Ag3PdNi (P2/m), at 4 GPa by MACE-MPA-0 (machine-learned potential) -> volume 16 Å³ per atom